Computed values

BaSi (barium monosilicide), thin film exposing the (100) face, ca. 7 Å thick by GGA-PBEsol -> computed electronic band gap 0.00 eV